First-principles data

Sn2GeSi (#8) / DFT-PBE / mixing enthalpy with respect to R3m Ge3Si and R3m Sn3Si: 7.849 meV/atom